TeSe (C2)
functional: PBE+D3(BJ)
density: 6.099 g/cm³
mean distance to the nearest neighbour: 2.672 Å
lattice constant a: 13.30 Å
lattice constant b: 4.177 Å
lattice constant c: 7.243 Å
β of the conventional cell: 123.0 °

monoclinic Cs2H4AsPO8 (Pm)
functional: DFT-r2SCAN
density: 3.480 g/cm³
mean distance to the nearest neighbour: 1.476 Å
lattice constant a: 5.008 Å
lattice constant b: 6.375 Å
lattice constant c: 7.885 Å
β of the conventional cell: 107.3 °

cubic ordered GeTe0.25S0.75 (Pm-3m)
functional: DFT-PBEsol
density: 5.106 g/cm³
mean distance to the nearest neighbour: 2.755 Å
lattice constant a: 5.510 Å
mean distance from S to its 6 nearest neighbours: 2.755 Å
mean distance from Te to its 6 nearest neighbours: 2.755 Å

triclinic BPS3O (P1)
functional: DFT-PBEsol
density: 2.542 g/cm³
mean distance to the nearest neighbour: 1.722 Å
lattice constant a: 4.931 Å
lattice constant b: 5.175 Å
lattice constant c: 5.193 Å
mean distance from O to its 2 nearest neighbours: 1.526 Å